Calculated properties

1. (10-11) PtRu surface in R-3m, #166, 9.3 Å film: HSE12s electron work function 5.3 eV